Computed values

* trigonal PtSe2 [P-3m1]: revTPSS (remark: the same as without the splitting, since it is a metal in revTPSS) frequency of the highest optical mode at Γ with LO–TO splitting 223 cm^-1
* LaVO4 [P21/c]: r2SCAN+D4 frequency of the highest optical mode at Γ with LO–TO splitting 948 cm^-1